Computed values

LiV2Br6 (P-31m) by r2SCAN+U+rVV10 → net moment 0.56 μB/atom